{"formula": "beta-GaN", "xc": "GW (G0W0 from PBE)", "computed band gap [eV]": 2.6, "measured": "band gap 3.3 eV (zincblende, extrapolated to 0 K)"}